LAK on r2SCAN geometries gives InGaZnO4 (R3m) with [Ce_Ga] = 7.7×10²⁰ cm⁻³ (6.25% of all Ga sites) (Ga and Zn on separate crystal planes, periodically arranged neutral dopants, cell fixed to the undoped r2SCAN one, spin-orbit interaction omitted) (remark: not checked against measurements; its carriers are neither clearly free nor bound) a mean energy of the lowest majority-spin Ce f level in the conduction band (above the valence band edge) of 2.47 eV, a bottom of the lowest majority-spin Ce f level in the conduction band (above the valence band edge) of 2.41 eV, a top of the lowest majority-spin Ce f level in the conduction band (above the valence band edge) of 2.50 eV, a filling of the lowest majority-spin Ce f level in the conduction band of 89 % and a share on Ce of the lowest majority-spin Ce f level in the conduction band of 85 %.